Crystal  Space group  Case  Theory  Remark  Surface energy γ [J m-2]  expt.
HgZnS2  Pmn21  (110) surface, 10.6 Å film  r2SCAN meta-GGA  -  0.57  -
La2NiAgZn  P21/m  (010) surface, 9.0 Å film  r2SCAN meta-GGA  -  1.00  -
Na4GaI5  C2/m  (100) surface, 19.7 Å film  HSE06 hybrid DFT  -  0.25  -
(110)-oriented Ge2C surface  I4_1/amd  14.7-Å-thick slab  DFT (PBEsol)  -  1.17  -
IrPt3  Pm-3m  (311) surface, 11.7 Å film  r2SCAN meta-GGA  -  2.15  -
Ru2CuAl6  C2/m  (100) surface, 16.7 Å film  DFT (PBEsol)  -  1.73  -
(100)-oriented VNbO4 surface  Cmm2  6.6-Å-thick slab  r2SCAN+SOC  doubtful: it includes the strain energy of another functional's geometry  0.74  -
(100)-oriented Zn5S4Te surface  I-4  17.4-Å-thick slab  PBEsol+D3  doubtful: it includes the strain energy of another functional's geometry  1.24  -
(110)-oriented GaNbO4 surface  Pnc2  8.5-Å-thick slab  LAK  doubtful: it includes the strain energy of another functional's geometry  1.33  -
(010)-oriented Pb4O2SBr2 surface  C2/m  6.1-Å-thick slab  DFT-LDA  doubtful: it includes the strain energy of another functional's geometry  0.61  -
(001)-oriented ZnAs2 surface  P4_32_12  14.5-Å-thick slab  r2SCAN meta-GGA  -  0.44  -
(100)-oriented Ir2Rh surface  I4/mmm  6.7-Å-thick slab  MACE-MPA-0 (machine-learned potential)  -  2.80  -
(11-20)-oriented FePt2Au surface  R-3m  4.1-Å-thick slab  HSE06 hybrid DFT  doubtful: it includes the strain energy of another functional's geometry  1.65  -
(11-20)-oriented TiTaZnC surface  R3m  9.2-Å-thick slab  r2SCAN meta-GGA  -  2.32  -
(100)-oriented TiAg4 surface  I4/m  16.1-Å-thick slab  SevenNet-l3i5 (machine-learned potential)  -  1.27  -
(11-20)-oriented Ca5Mg surface  P-6m2  3.8-Å-thick slab  r2SCAN meta-GGA  -  0.53  -
(10-11)-oriented hcp Ti surface  -  15.4-Å-thick slab  SevenNet-l3i5 (machine-learned potential)  -  1.08  Ti (P63/mmc): mean surface energy 1.7 J/m²
Ag5Al  P-62m  (10-10) surface, 8.6 Å film  PET-OMat-S (machine-learned potential)  -  0.89  -
(110)-oriented half-Heusler TiNiGe surface  F-43m  11.9-Å-thick slab  OFR2  doubtful: it includes the strain energy of another functional's geometry  2.39  -
MgTiIrAl  F-43m  (110) surface, 4.4 Å film  HSE06 hybrid DFT  doubtful: it includes the strain energy of another functional's geometry  1.71  -
In5N2P3  Cm  (010) surface, 5.8 Å film  DFT (PBEsol)  -  0.82  -
Y2RhZn6  P-3m1  (11-20) surface, 5.6 Å film  HSE06 hybrid DFT  doubtful: it includes the strain energy of another functional's geometry  1.20  -
(001)-oriented La3Pt2Cu4 surface  C2/m  8.0-Å-thick slab  BEEF-vdW  -  0.93  -
(110)-oriented V3Ag2 surface  I4/mmm  4.2-Å-thick slab  r2SCAN meta-GGA  -  1.74  -